Calculated properties

α-cristobalite SiO2(101) with 4.9 single silanols per nm², C atom (in C6H15HfO3; bonded to 3 H and C; one of 3 alike) of the adsorbed product of the step O-H* + Hf(OEt)4 → O-Hf(OEt)3* + EtOH, coverage 0.61 per nm² by PBEsol ΔSCF on r2SCAN+rVV10 geometries (remark: not checked against measurements; the product may have lower forms) → core-level C 1s binding-energy shift (relative to C bonded to 3 H and C in gaseous Hf(OEt)4) -0.38 eV
Ru(0001)-p(2×2)-O (θ = 1/4, hcp sites), C atom (bonded to 3 H and Si; C-Si 1.90 Å) of intact adsorbed SiMe4, adsorbed at a surface density of 0.99 × 10¹⁴ per cm² by RPBE ΔSCF on r2SCAN+rVV10 geometries (remark: not checked against measurements) → core-level C 1s binding-energy shift (relative to C bonded to 3 H and Si in gaseous SiMe4, after adding the adsorbate-free surface's work function) -1.18 eV